First-principles data

With rigid-ion Morse (force field), we obtain for Ba2SnTiO6 (space group No. 225) (under biaxial strain of +1% in the (001) plane) an energy relative to the unstrained cell of 1.956 meV/atom and a mean in-plane stress, positive in tension of 2.301 GPa.